First-principles data

Formula	Space group	Case	Theory	Remark	Result
CsCl-type PdAl	-	Cd-on-Al substitution, substitution level 1/16	mBEEF	-	mean density of states in a window of roughly ±0.4 eV centred on E_F 0.312 states/eV per atom
SrPd3CuB	P6/mmm	In substituting for Pd, 1 in 18	DFT-r2SCAN	-	energy of substitution 1.4 eV
Ba3 O2 S3 Si1	Cmm2	-	PBEsol+D4	doubtful: the cell and its end members may not have kept one structure	E_mix (ref. Ba₃SiO₅ and Ba₃SiS₅, both P4̄3m) -22.14 meV/atom
TaPd2Cu	P4/mmm	(110) surface, 4.0 Å film	rMS-RPBEl	-	E_vac − E_F 4.3 eV
MoInO4	P21/c	(001) surface, 7.3 Å film	DFT-r2SCAN	-	EA 4.8 eV
Al2 Mn1 Pt3	P4/mmm	Ni-on-Pt substitution (next to 8 Al and 4 Pt), substitution level 1/12	DFT-r2SCAN	-	energy of substitution 0.7 eV
Nb1 O4 Rh1	P2/c	-	DFT-PBEsol	-	formation energy per atom -1.9 eV/atom
strontium selenite (SrSeO₃)	P2₁/m	(100) slab, film thickness 8.4 Å	DFT-r2SCAN	-	mean NN distance 1.867 Å; slab thickness d between the centres of the outermost atoms 7.126 Å; closest atom–atom distance 1.693 Å
Bi1 Ni1 O4	I4₁md	(110) slab, film thickness 9.5 Å	DFT-r2SCAN	-	surface energy 0.8 J/m2
Ru6 Ta1 Ti1	P4/mmm	neutral Ta vacancy, relative to the pure elements, supercell of 32 atoms	r²SCAN+SOC	-	formation energy 3.7 eV
Mg4AuSn	R-3m	Mn substituting for Mg (10-fold site), 1 in 16	DFT (LDA)	-	mean density of states in a window of roughly ±0.4 eV centred on E_F 0.414 states/eV per atom; spin polarization near the Fermi level -11.38 %; largest on-site spin moment 3.992 μB
In1 Mg1 Zn1	-	(112̄0) thin film, approximately 9 Å thick, with Tl on the outermost In sites	DFT-r2SCAN	-	E_vac − E_F 4.1 eV